monoclinic CuAuAgZn4 in P2/m, monoclinic was studied in PBEsol (remark: doubtful: the cells may differ in a second way, such as a distortion that only some of them made, so their differences needn't come from the stated change), where its mixing energy relative to Au2AgZn4 and Cu2AgZn4 in the R-3m structure equals 14.36 meV per atom.